TaW4Mo5 (P4/mmm), (101) surface, 9.3 Å film; DFT (PBEsol); theoretical electronic band gap 0.00 eV